Task: estimate the r2SCAN, harmonic result for hexagonal SnCuTi [P63mc] (element: Sn).
Answer: min ω_opt(Γ) (r2SCAN, < 0 if imaginary) 84 cm-1, frequency of the top phonon branch at Γ at the r2SCAN level, ignoring LO-TO splitting 236 cm-1, lowest cell-doubling phonon frequency (r2SCAN, negative if imaginary) 67 cm-1, largest-magnitude imaginary frequency in the r2SCAN phonon spectrum (shown as negative, 0 if none) 0 cm-1, highest r2SCAN phonon frequency 255 cm-1 and r2SCAN phonon frequency averaged over all modes 160 cm-1

Q: What does r²SCAN give for trigonal TiMgTeO6 [P312]?
A: The enthalpy of formation is -2.25 eV per atom.

Task: estimate the r²SCAN result for orthorhombic GaNaO2 [Pna21].
Answer: m_h* along the heaviest direction 7.83 m_0, VB1–VB2 splitting at the VBM 0.05 eV, closest approach in energy of the next band to the lowest conduction band in the vicinity of the CBM 3.38 eV and minimum splitting between the top two valence bands near the VBM 0.00 eV

Task: estimate the r²SCAN result for hexagonal Zr5GeSb3 [P63/mcm].
Answer: mass per unit volume 7.78 g/cm3, E_hull (compound itself excluded from the hull) -21 meV per atom, atomisation energy per atom 5.33 eV per atom and N(E_F) 0.49 per eV per atom

Task: estimate the r2SCAN, harmonic result for LiN [P4/mbm].
Answer: min ω_opt(Γ) (r2SCAN, < 0 if imaginary) 128 cm-1, frequency of the top phonon branch at Γ at the r2SCAN level, ignoring LO-TO splitting 1559 cm-1, lowest cell-doubling phonon frequency (r2SCAN, negative if imaginary) -125 cm-1, largest-magnitude imaginary frequency in the r2SCAN phonon spectrum (shown as negative, 0 if none) -125 cm-1 and highest r2SCAN phonon frequency 1559 cm-1

Q: What does GGA-PBEsol give for orthorhombic YTe3 [Cmcm]?
A: The coherence length ξ of the defect-free superconductor is 12623 nm, the λ × mean-squared phonon energy is 62 meV², the London magnetic penetration depth of the defect-free crystal is 39 nm and the electron-phonon-coupling-weighted log-average phonon energy is 11.9 meV.

As measured, CoP3 (Im-3) has a density of 4.41 g/cm³ (skutterudite, 298 K, X-ray density).
Task: estimate the r²SCAN result for skutterudite CoP3.
Answer: mass per unit volume 4.44 g/cm3, E_hull (compound itself excluded from the hull) -122 meV per atom and atomisation energy per atom 4.23 eV per atom

Q: What does r²SCAN give for orthorhombic CoLuC2 [Amm2]?
A: The total magnetic moment per atom is 0.00 Bohr magnetons per atom.

Task: estimate the r2SCAN, static, by perturbation theory result for orthorhombic LiSi2N3 [Cmc21].
Answer: powder-averaged static SHG coefficient 1.07 pm/V and maximum co-polarised NLO coefficient d in the static limit 1.70 pm/V

Q: What does r2SCAN, of the electrons alone, at long wavelengths give for triclinic NaC4N3 [P-1]?
A: The refractive index n is 1.548 and the Δn is 0.260.

Task: estimate the GGA-PBEsol result for RbNa2 [Imma].
Answer: total magnetic moment per atom 0.00 Bohr magnetons per atom

Q: What does r²SCAN give for tetragonal ZnHf2H2 [I4/mmm]?
A: The total magnetic moment per atom is 0.00 Bohr magnetons per atom.

Q: What does GGA-PBEsol give for triclinic TaBiO4 [P-1] (temperature: 300)?
A: The largest principal value of the PBEsol BTE lattice thermal conductivity tensor at 300 K is 2.61 W m⁻¹ K⁻¹, the PBEsol-BTE mean phonon thermal conductivity at 300 K neglecting phonon-isotope scattering is 2.20 W m⁻¹ K⁻¹, the 4ph share of the total scattering rate of heat-carrying phonons in a PBEsol phonon BTE calculation at 300 K is 10 % and the MFP above which phonons contribute half of κ_L at 300 K from the Boltzmann transport equation with PBEsol is 11.4 nm.

Q: What does r2SCAN+rVV10 give for Ac2GeI2 [R-3m]?
A: The m*_DOS,e is 2.46 m_0, the minimum directional electron effective mass is 0.32 m_0, the energy of the next band above the CBM at the same k-point, relative to the CBM is 2.26 eV, the density of states effective mass of holes m_dh is 4.56 m_0, the minimum eigenvalue of the hole effective-mass tensor is 0.63 m_0 and the m_h* along the heaviest direction is 21.08 m_0.

Q: What does r2SCAN+rVV10 give for tetragonal AlCuRe [P4/nmm]?
A: The ω_p (maximum over directions) is 5.10 eV and the plasma frequency anisotropy (ω_p,max − ω_p,min) is 3.52 eV.

Q: What does r²SCAN give for half-Heusler SnPtTh (remark: without LO-TO splitting)?
A: The highest Γ-point phonon frequency is 142 cm-1.

Q: What does r²SCAN give for tetragonal Al2Pt2Lu [I4/mmm]?
A: The solar absorptance α_s (flat surface) is 30 %, the negative of the ratio of the real to the imaginary part of the permittivity at 633 nm is 1.37, the reflectivity R(λ = 633 nm) is 75 % and the visible light transmittance of a film 10 nm thick is 44 %.

As measured, ZrPbO3 (Pbam) has a density of 8.3 g/cm³.
Task: estimate the GGA-PBEsol result for rhombohedral ZrPbO3 [R3m].
Answer: mass per unit volume 7.92 g/cm3

Q: What does HSE give for tetragonal CuTlI2 [I-4m2]?
A: The calculated direct band gap is 2.83 eV.

Measurements on LiAs (P21/c) find a density of 3.77 g/cm³ (monoclinic, X-ray).
Q: What does r²SCAN give for monoclinic LiAs [P21/c]?
A: The mass per unit volume is 3.76 g/cm3, the E_hull (compound itself excluded from the hull) is -7 meV per atom and the atomisation energy per atom is 2.80 eV per atom.

Task: estimate the r2SCAN+rVV10 result for rhombohedral ScI3 [R-3].
Answer: total magnetic moment per atom 0.00 Bohr magnetons per atom

Q: What does HSE give for monoclinic NbSe2Cl2 [C2/m]?
A: The enthalpy of formation is -1.07 eV per atom.

Q: What does HSE give for CaGeN2 [I-42d]?
A: The calculated energy band gap is 4.09 eV.

In the lab, NaSH (R-3m) shows a formation enthalpy of -237.23 kJ/mol (298 K).
Task: estimate the r2SCAN+rVV10 result for orthorhombic NaSH [Cmc21].
Answer: enthalpy of formation -0.79 eV per atom